Simulation summary

Within DFT (PBEsol), Sr₂SiS₄ (Ama2, #40) is found to have a lowest optical phonon at the zone centre (negative if imaginary) of 43.87 cm⁻¹.

Within SevenNet-0 (machine-learned potential), Cu3Co (Pmmm) is found to have an energy of formation of 0.12 eV per atom.

Within r2SCAN meta-GGA, Ba3InO (Pm-3m) (+3% biaxial strain in the (001) plane) is found to have a volume of 34.4 Å³ per atom.

In3AlAs2Sb2 (Pmm2) (+3% uniaxial strain along [010], other dimensions held) was studied in GAM (remark: without LO-TO splitting), where its top optical phonon equals 290 cm⁻¹.

Within r2SCAN meta-GGA, CaMgPt₂Al (I4̄m2, #119) is found to have a resistivity times mean free path, ρλ (along c) of 11.48 10⁻¹⁶ Ω m².

W₃S₅Se (P3m1, #156) was studied in HSE06+D3(BJ), where its theoretical smallest direct gap equals 1.948 eV and its hole mass (harmonic mean over directions) equals 0.583 m_e.

indium bismuthide (InBi) (P4/nmm, #129) was studied in DFT (PBEsol) (remark: without LO-TO splitting), where its top optical phonon equals 117 cm⁻¹.

Zr2ZnIn (I4/mmm) was studied in DFT-LDA, where its theoretical band gap equals 0.00 eV.